## CH3NNH/Pt(111)
rev-vdW-DF2 results
nearest surface Pt distance from adsorbate N: 1.99 Å
C–H bond length in the adsorbate: 1.10 Å
C–N bond length in the adsorbate: 1.46 Å
N-N bond length of the adsorbed species: 1.28 Å
N–H bond length in the adsorbate: 1.03 Å